CoNiAl₂ in #123 by LDA (remark: doubtful: it includes the strain energy of another functional's geometry) → formation energy -0.7 eV per atom
V₂Pd₅Rh in #139 by SevenNet-l3i5 (machine-learned potential) → formation energy -0.2 eV per atom
NbPtS₃Se in #156 by rVV10 → formation energy -0.7 eV per atom
PtTe₂ in #139 by r2SCAN+rVV10 → formation energy 0.2 eV per atom; vs expt.: PtTe2 (P-3m1): formation enthalpy -14 kcal/mol (298 K)
Ta₂Nb₂Co₄SiGe₃ in #121 by WC (remark: doubtful: it includes the strain energy of another functional's geometry) → formation energy -0.6 eV per atom
YRu₂GeSi in #107 by PBEsol → formation energy -0.8 eV per atom
ZrTiW₂Si₂ in #99 by PBEsol → formation energy -0.5 eV per atom
CuSn in #11 by HSE06 → formation energy 0.0 eV per atom
SrAu₂Sn₂ in #11 by r2SCAN → formation energy -0.6 eV per atom
Hf₂AlC in #166 by PBEsol → formation energy -0.7 eV per atom
Au₂InGaS₄ in #82 by r2SCAN → formation energy -0.4 eV per atom
SrCaBr₂ in #166 by LDA → formation energy -1.6 eV per atom